Calculated properties

Calculations on S3SbV [P3m1] with DFT-PBE yield a magnetic moment of 0.40 μB per atom.

Calculations on PtPdCo2 [C2/m] with DFT-PBEsol yield a magnetic moment of 1.08 μB per atom.

With PBE+D3(BJ), we obtain for Bi2I2SbV [P-6m2] (at the lattice parameters of SbTaBi2I2) a magnetic moment of 0.37 μB per atom.

With DFT-PBE, we obtain for CeIr3B2 [P6/mmm] (on the lattice of LuIr3B2) a magnetic moment of 0.08 μB per atom.

With DFT-PBEsol, we obtain for NbCo2Pt [P4/mmm] (-2% uniaxial strain along [110]) a magnetic moment of 0.18 μB per atom.

With DFT-PBE, we obtain for SrFePd3C [Pnma] a magnetic moment of 0.00 μB per atom.

Calculations on ordered Sr0.5Ca0.5CrBi2 [P4mm] with rSCAN (remark: not the ground state) yield a magnetic moment of 0.99 μB per atom.

With DFT-PBEsol, we obtain for cobalt(II) chloride [P-3m1] (at the lattice parameters of CoBr2) a magnetic moment of 1.00 μB per atom.

With DFT-PBEsol, we obtain for Fe9MnPdPt [Pm] a magnetic moment of 2.10 μB per atom.

Calculations on cobalt monogermanide [R-3m] (-0.5% (11-20) biaxial strain) with DFT-PBE yield a magnetic moment of 0.12 μB per atom.

With rev-vdW-DF2, we obtain for Ge2SbTe5V [P3m1] (-1.6% (0001) biaxial strain) a magnetic moment of 0.23 μB per atom.

With WC, we obtain for Co4FeMnNi2 [P3m1] (+2% (0001) biaxial strain) a magnetic moment of 1.10 μB per atom.

Calculations on As5Mn5Sr4 [Amm2] with DFT-PBE yield a magnetic moment of 1.04 μB per atom.

With DFT-PBE, we obtain for kappa-AlCCo3 (at the lattice parameters of Co3ZnC) a magnetic moment of 0.00 μB per atom.

Calculations on MnFe2Ni9 [P4/mmm] (+1.6% biaxial strain in the (001) plane, other dimensions held) with DFT-PBEsol yield a magnetic moment of 1.21 μB per atom.

With DFT (r2SCAN), we obtain for manganese(II) pyrophosphate [C2/m] (initial structure: C2/m) a magnetic moment of 0.91 μB per atom.